{"formula": "a-Ga-Zn-O (cation ratio Ga:Zn = 1:1)", "case": "Zn atom (bonded to 4 O and 1 H; to 5 O without the defect; 1.89 Å from the defect) at an O vacancy with one H 2.2 Å away (charge -1; as H on metal; the missing O was bonded to 1 Ga and 3 Zn; the metals nearest to the vacant site are Zn at 1.5 Å, Zn at 1.9 Å, Zn at 2.1 Å, Ga at 2.3 Å and Ga at 3.4 Å)", "xc": "HSE06 on r2SCAN geometries", "remark": "such values missed their lab check; a learned potential made the glass; the structure isn't a minimum in HSE06; metals trap two of the electrons; the sign means little, as η is near 1", "⁶⁷Zn NQCC (C_Q) [MHz]": -15.6}
{"formula": "a-In-Zn-O (cation ratio In:Zn = 1:3)", "case": "Zn atom (bonded to 4 O; 2.51 Å from the defect) at interstitial H (charge -1; as a hydroxyl; nearest metals Zn at 2.5 Å, Zn at 2.6 Å, Zn at 2.7 Å, Zn at 2.7 Å and In at 2.9 Å)", "xc": "DFT-r2SCAN", "remark": "such values missed their lab check; a learned potential made the glass; it may ionize in a larger cell; metals trap two of the electrons, and in HSE06 such forms are almost never as stable as charge +1; includes a lasting rearrangement of the glass", "⁶⁷Zn NQCC (C_Q) [MHz]": 43.4, "EFG asymmetry parameter η": 0.66}
{"formula": "amorphous Ga-Zn oxide (Ga:Zn = 1:5)", "case": "Zn atom (bonded to 4 O; 2.08 Å from the defect) at an O vacancy (charge +2; the missing O was bonded to 4 Zn; nearest metals Zn at 2.1 Å, Zn at 2.6 Å, Zn at 2.7 Å, Zn at 2.8 Å and Zn at 3.4 Å)", "xc": "DFT-r2SCAN", "remark": "such values missed their lab check; a learned potential made the glass", "⁶⁷Zn NQCC (C_Q) [MHz]": 36.0, "EFG asymmetry parameter η": 0.58}
{"formula": "amorphous multicomponent oxide with In, Ga and Zn cations in a mole ratio of 1:1:2", "case": "Zn atom (bonded to 5 O and 1 H; to 4 O without the defect; 1.91 Å from the defect) at interstitial H (charge -1; as H on metal; nearest metals Zn at 1.6 Å, Zn at 1.9 Å, Ga at 2.5 Å, Zn at 2.6 Å and Ga at 3.0 Å)", "xc": "LAK on r2SCAN geometries", "remark": "such values missed their lab check; a learned potential made the glass; usually not the lowest form at this charge; the sign means little, as η is near 1", "⁶⁷Zn NQCC (C_Q) [MHz]": 10.0}